DFT results

According to r2SCAN+rVV10, AgPtSe2 (R3m) has a calculated density of 8.91 g/cm^3, a decomposition energy ΔEd (compound minus competing phases) of 192 meV/atom, a cohesive energy of 3.81 eV/atom and a density of states at the Fermi energy of 0.56 per eV per atom.
According to r2SCAN+U, NbV2O6 (C2/m) has a calculated density of 4.34 g/cm^3 and a decomposition energy ΔEd (compound minus competing phases) of 23 meV/atom.